First-principles data

We ran r2SCAN ΔSCF on r2SCAN+rVV10 geometries on a surface Ga atom (bonded to 5 O; 2.7 Å below the adsorbate-free surface's top heavy atom) beside intact adsorbed AlCl3 on a-InGaZnO4 (6.9 OH/nm²) (coverage 0.86 per nm²) (remark: its lab check passed, but had no case like this; one small patch, and a learned potential made the glass; the surface is metastable, as it has a lower form; its calibration, in a metal, may not carry over; a bond of the surface opens) and found that its Ga 2p3/2 core ionization energy (relative to the vacuum level of the surface with no adsorbate, calibrated using one experimental peak) is 1122.28 eV.